Calculated properties

According to LDA, CdZnTe2 (P3m1) (-1.5% biaxial strain in the (0001) plane) has a lowest optical phonon at the zone centre (negative if imaginary) of 32.97 cm⁻¹.

At the PBE level, trigonal InBAsSb (P3m1, no. 156) shows a lowest optical phonon at the zone centre (negative if imaginary) of 44.10 cm⁻¹.

At the PET-OMat-S (machine-learned potential) level, rhombohedral Fe2CoPt (R3m, no. 160) shows a lowest optical phonon at the zone centre (negative if imaginary) of 52.94 cm⁻¹.

According to PET-OMat-S (machine-learned potential), tetragonal Pd2InSn (P4/mmm, no. 123) has a lowest optical phonon at the zone centre (negative if imaginary) of 34.94 cm⁻¹.

At the SevenNet-l3i5 (machine-learned potential) level, Mo4S7Se (R3m) shows a lowest optical phonon at the zone centre (negative if imaginary) of 39.21 cm⁻¹.

At the PET-OMat-S (machine-learned potential) level, tetragonal In2PAs (P-4m2, no. 115) (-2% biaxial strain in the (100) plane) shows a lowest optical phonon at the zone centre (negative if imaginary) of 56.90 cm⁻¹.

At the MACE-MPA-0 (machine-learned potential) level, trigonal Mo2Ni (P-3m1, no. 164) shows a lowest optical phonon at the zone centre (negative if imaginary) of 20.41 cm⁻¹.

At the LDA level, Ba2ZrTiO6 (P4mm) (+2% uniaxial strain along [100], other dimensions held) shows a lowest optical phonon at the zone centre (negative if imaginary) of 86.34 cm⁻¹.